According to PET-OMAD-S (machine-learned potential), MgZn2O3 (#71) has a total energy with respect to the P-3m1 structure of -4.19 meV atom⁻¹.

According to DFT (r2SCAN), SiGe (P-6m2) (at 6 GPa) has a theoretical band-gap energy of 0.5 eV. When Si0.5Ge0.5 (alloy, amorphous) is measured, the optical gap is 1.45 eV (film, hydrogenated a-Si,Ge:H, about 50 at.% Ge, glow discharge, Tauc plot).

At the SCAN level, Au3Al (#194) (remark: doubtful: it includes the strain energy of another functional's geometry) shows an enthalpy of formation of -0.3 eV/atom.

According to hybrid DFT (HSE06), GaGe2Sb (#122) (at 3 GPa) has a theoretical band-gap energy of 0.6 eV.